DFT results

At the MACE-MPA-0 (machine-learned potential) level, orthorhombic MnGaNO (space group Pca2₁) (remark: not the ground state) shows a bulk modulus B0 of 136 GPa.
At the MACE-MPA-0 (machine-learned potential) level, orthorhombic Fe₅Pt₄Ni (space group Pmmm) shows a bulk modulus B0 of 195 GPa.
At the MACE-MPA-0 (machine-learned potential) level, monoclinic Ce₂RhGe (space group P2₁/m) shows a bulk modulus B0 of 69 GPa.
At the MACE-MPA-0 (machine-learned potential) level, Cr2NbVO8 (space group P2/m) shows a bulk modulus B0 of 206 GPa.
According to DFT (PBEsol), Pt5CuP (space group P4/mmm) has a bulk modulus B0 of 248 GPa.
At the PET-OMat-S (machine-learned potential) level, Mg2HgS2Te (space group Cmc21) shows a bulk modulus B0 of 45 GPa.
According to PET-OMat-S (machine-learned potential), cubic NaTaO3 (space group Pm-3m) has a bulk modulus B0 of 193 GPa.
According to DFT (PBEsol), tetragonal YGa₂ (space group I4₁/amd) has a bulk modulus B0 of 84 GPa.